Simulation summary

* LaMgCuSi2 in I-4m2: r2SCAN energy of formation -0.51 eV per atom
* M'-YbTaO4: r²SCAN shifted to the HSE06 gap refractive index at 589 nm (at 15° from c) 1.93, refractive index at 589 nm (along b) 1.96, refractive index at 589 nm (at 22° from a) 2.02
* MnHf3Se6 in R-3: r2SCAN states at Fermi level with spin-orbit coupling 0.30 per eV per atom
* Pd3Au2Zn2 in R-3m: r2SCAN interband ε2 (0.5 eV) 38, interband ε2 (0.75 eV) 51, interband ε2 (1 eV) 24, interband ε2 (1.25 eV) 18, interband ε2 (1.5 eV) 21, interband ε2 (2 eV) 17